Calculated properties

We ran DFT (LDA) on ordered Sn0.5Ge0.5 (space group P63/mmc, hexagonal) and found that its crystallographic density Dx is 6.914 g cm⁻³, its ⟨dNN⟩ is 2.849 angstrom, its unit cell dimension a is 3.895 angstrom, its lattice constant c is 6.993 angstrom and its minimum pair distance r_min around Sn sites is 2.849 angstrom.